First-principles data

[r²SCAN molecular dynamics] a-HfO₂ with 6.7 OH per nm², modified by swapping OH for Cl at 6.7 per nm², recoil ejection of HfCl from the surface, centre-of-mass kick of 15.26 eV on HfCl along the outward normal, anchored by 2 Hf-O and 3 Hf-Cl bonds, Hf 2.37 Å under the highest atom, 1.19 nm² cell, 0 K, one trajectory, fragment defined as the kicked atoms plus attached ligands, excluding any that came off (remark: a learned potential made the glass): μ of the departing fragment within its integration spheres at 158.71 fs = 0.00 μ_B, μ of the departing fragment within its integration spheres at 197.01 fs = 0.00 μ_B, μ of the departing fragment within its integration spheres at 240.72 fs = 0.00 μ_B